Computed values

Formula & Symmetry & System & Functional & Result \\
\hline
Pt9Rh24Ta7 & P-6m2, No. 187 & ISPIN = 1 & r²SCAN & V/N 15 Å³/atom \\
CaNi9Rh3Ge2As5 & Pm & - & r²SCAN & density ρ 8.22 g/cm3; formation energy ΔE_cp relative to the most competing phases 21 meV/atom; cohesive energy E_c 4.56 eV/atom; DOS at the Fermi level 0.57 per eV per atom \\